First-principles data

Formula, Case, Theory, Remark, Transition level above valence band of Ge (+1/-1) [eV]
regular Ge-Ge bond plus F near the nitrided-GeO2-on-Ge(001) interface, 1.1 Å into the Ge from interface 2, HSE06, one site in one model; the passivant doesn't stay bonded at the defect; this method missed its lab check, 0.37